DFT results

| Compound | Case | Method | Remark | Einstein frequency along the stiffest axis (all other atoms fixed) [cm^-1] | Einstein wavenumber along the intermediate principal axis (all other atoms fixed) [cm^-1] | Einstein-oscillator wavenumber ν̃_E for one atom vibrating along its axis of smallest force constant in an otherwise rigid lattice [cm^-1] |
|---|---|---|---|---|---|---|
| c-Si | B$_\text{Si}$–C$_\text{i}$ center, charge +1, C3v symmetry, atom: the defect's B, with 1 C and 1 Si as neighbours | r2SCAN | the structure may be metastable in r2SCAN | 1131 | 322 | 313 |